First-principles data

With r²SCAN molecular dynamics, we obtain for the recoil ejection of In from the surface of bare InAs(110) (kick along the outward normal to the In atom, which has 3 In-As bonds to the surface and lies 0.72 Å below the highest atom, 1.57 nm² cell at 0 K, one trajectory after a recoil of 6.49 eV) an In restoring force (t = 139.29 fs) of 0.91 eV/Å, an In restoring force (t = 162.51 fs) of 0.84 eV/Å, an In restoring force (t = 193.27 fs) of 0.73 eV/Å and an In restoring force (t = 227.64 fs) of 0.34 eV/Å.